Task: estimate the r2SCAN with HSE06 band edges result for an O interstitial in cubic PtIn6Ge2O9 (Fm-3m).
Answer: emission width at 300 K (hole capture at charge -1) 0.50 eV

Q: What does HSE06 give for a Cd-site vacancy in monoclinic Na3Cd2AsO6 (C2/m)?
A: The transition level above valence band (-1/-2) is 1.25 eV and the transition level below conduction band (-1/-2) is 1.72 eV.

Q: What does r2SCAN give for hexagonal lutetium cobalt boride LuCo3B2(0001) (P6/mmm) (top layer LuB2, then 3 Co and, on the other side, top layer 3 Co, then LuB2)?
A: The mean surface energy is 2.87 J/m² and the mean tensile surface stress averaged over directions is 2.2 N/m.

Q: What does r2SCAN give for a neutral Y-site vacancy in tetragonal yttrium manganese silicide YMnSi (P4/nmm) (Y-rich)?
A: The formation energy is 3.5 eV.

Q: What does r2SCAN give for the (101) surface of BaIrIn4 (Pmma) (ending in half a plane of In over Ba)?
A: The tensile surface stress averaged over directions is 0.9 N/m.

Q: What does r2SCAN+rVV10 give for a disordered solid solution of Mg0.114Hg0.886Te (F-43m)?
A: The mean nearest neighbour distances (Hg–Te) is 2.83 Å and the mean nearest neighbour distances (Mg–Te) is 2.79 Å.

Task: estimate the r2SCAN+U result for the (010) surface of MnGeO3 (C2/c) (ending in 2 O over Mn).
Answer: outer atoms move out from slab middle (O) -0.06 Å

Task: estimate the HSE06 result for cubic rubidium samarium fluoride RbSm3F10(110) (Fm-3m) (top layer F (out of 5 F), then 2 F, 2 Sm, 4 F (out of 5 F) and Rb2Sm2F6, from the bulk band edges) (remark: 4f levels left out).
Answer: ionization energy 8.9 eV